First-principles data

Within rev-vdW-DF2, an ordered monolayer of the phosphonic acid C6H7O3P (R-PO(OH)2 → RPO3H* + H*, R = phenyl, H* on a surface anion) on uncoated MgO(100) substrate (remark: this kind of calculation missed its lab check; at one density or more, protons moved, so the layer isn't quite the equation's product; at one density or more, the molecules pull a cation off the surface, and may etch it) is found to have a molecular areal density of lowest energy per molecule (candidates 3.25, 3.79 and 4.55) of 4.55 molecules/nm². An ordered monolayer of the amine C8H19N (R-NH2 → RNH2*, R = octyl) on bare tetragonal SrTiO3(001), TiO2-ended was studied in rev-vdW-DF2 (remark: this kind of calculation missed its lab check), where its energetically most favourable coverage on a per-molecule basis, of 3.3 and 4.95 equals 3.30 molecules/nm². Within rev-vdW-DF2, an ordered monolayer of the thiol C12H10S (R-SH → RS* + ½ H2, R = biphenyl-4-yl) on bare Co(0001) (remark: this kind of calculation missed its lab check) is found to have a molecular areal density of lowest energy per molecule (candidates 3.17, 3.81 and 4.76) of 3.17 molecules/nm². Within rev-vdW-DF2, an ordered monolayer of the aminosilane C14H16F17NSi (O-H* + R-SiMe2(NMe2) → O-SiMe2R* + HNMe2, R = 1H,1H,2H,2H-perfluorodecyl) on hydroxylated α-Al2O3(1-102), with 4.1 terminal OH and 4.1 bridging OH per nm² (remark: this kind of calculation missed its lab check) is found to have an energetically most favourable coverage on a per-molecule basis, of 2.05 and 2.74 of 2.05 molecules/nm². An ordered monolayer of the thiol C7H8S (R-SH → RS* + H*, R = benzyl, H* on a surface anion) on uncoated AlN(10-10) substrate was studied in optB88-vdW on rev-vdW-DF2 geometries (remark: this kind of calculation missed its lab check), where its molecular areal density of lowest energy per molecule (candidates 2.59, 3.24 and 4.32) equals 2.59 molecules/nm². Within r²SCAN+rVV10 on rev-vdW-DF2 geometries, an ordered monolayer of the thiol C11H22S (R-SH → RS* + H*, R = undec-10-enyl, H* on a surface anion) on uncoated GaN(10-10) substrate (remark: this kind of calculation missed its lab check) is found to have a molecular areal density of lowest energy per molecule (candidates 2.43, 3.04 and 4.06) of 3.04 molecules/nm². Within rev-vdW-DF2, an ordered monolayer of the phosphonic acid C4H11O3P (R-PO(OH)2 → RPO3H* + H*, R = butyl, H* on a surface anion) on bare monoclinic ZrO2(001) (remark: this kind of calculation missed its lab check; at one density or more, protons moved, so the layer isn't quite the equation's product; at one density or more, includes a rearrangement of the surface) is found to have an energetically most favourable coverage on a per-molecule basis, of 2.48 and 3.73 of 2.48 molecules/nm². Within optB88-vdW on rev-vdW-DF2 geometries, an ordered monolayer of the carboxylic acid C5H10O2 (R-COOH → RCOO* + ½ H2, R = butyl) on bare WC(0001), ending in W (remark: this kind of calculation missed its lab check; at one density or more, a carboxylate has bent over, and binds through its carbon too) is found to have a molecular areal density of lowest energy per molecule (candidates 3.9, 4.55 and 5.47) of 5.47 molecules/nm². Within r²SCAN+rVV10 on rev-vdW-DF2 geometries, an ordered monolayer of the carboxylic acid C7HF5O2 (R-COOH → RCOO* + H*, R = pentafluorophenyl, H* on a surface anion) on uncoated rutile-phase SnO2(110) (remark: this kind of calculation missed its lab check; sensitive to the slab's thickness) is found to have a molecular areal density of lowest energy per molecule (candidates 1.86, 2.33 and 3.11) of 1.86 molecules/nm². Within optB88-vdW on rev-vdW-DF2 geometries, an ordered monolayer of the amine C12H27N (R-NH2 → RNH2*, R = dodecyl) on uncoated ZrN(100) substrate (remark: this kind of calculation missed its lab check) is found to have a molecular areal density of lowest energy per molecule (candidates 3.18, 3.82 and 4.77) of 3.18 molecules/nm². An ordered monolayer of the phosphonic acid C11H25O4P (R-PO(OH)2 → RPO3H* + ½ H2, R = 11-hydroxyundecyl) on bare Al(111) substrate was studied in BEEF-vdW on rev-vdW-DF2 geometries (remark: this kind of calculation missed its lab check), where its molecular areal density of lowest energy per molecule (candidates 3.63, 4.15 and 4.84) equals 4.15 molecules/nm². Within rev-vdW-DF2, an ordered monolayer of the sulfonic acid C4H10O3S (R-SO3H → RSO3* + ½ H2, R = butyl) on uncoated RuAl(110) substrate (remark: this kind of calculation missed its lab check; r2SCAN+rVV10's magnetism here may be an artefact) is found to have an energetically most favourable coverage on a per-molecule basis, of 3.19 and 3.99 of 3.19 molecules/nm². An ordered monolayer of the carboxylic acid C3H6O2 (R-COOH → RCOO* + ½ H2, R = ethyl) on bare Ir(111) substrate was studied in BEEF-vdW on rev-vdW-DF2 geometries (remark: this kind of calculation missed its lab check), where its molecular areal density of lowest energy per molecule (candidates 3.93, 4.49 and 5.24) equals 4.49 molecules/nm². Within optB88-vdW on rev-vdW-DF2 geometries, an ordered monolayer of the phosphonic acid C2H7O3P (R-PO(OH)2 → RPO3H* + ½ H2, R = ethyl) on bare Ta(110) (remark: this kind of calculation missed its lab check) is found to have a molecular areal density of lowest energy per molecule (candidates 3.72, 4.35 and 5.21) of 4.35 molecules/nm². Within rev-vdW-DF2, an ordered monolayer of the amine C12H27N (R-NH2 → RNH2*, R = dodecyl) on bare Ti(0001) (remark: this kind of calculation missed its lab check; r2SCAN+rVV10's magnetism here may be an artefact; at one density or more, without spin, though the layer may be magnetic) is found to have a molecular areal density of lowest energy per molecule (candidates 3.85, 4.49 and 5.39) of 3.85 molecules/nm². An ordered monolayer of the thiol C11H25NS (R-SH → RS* + ½ H2, R = 11-aminoundecyl) on bare Pt(111) substrate was studied in optB88-vdW on rev-vdW-DF2 geometries (remark: this kind of calculation missed its lab check), where its molecular areal density of lowest energy per molecule (candidates 3.75, 4.28 and 5) equals 3.75 molecules/nm².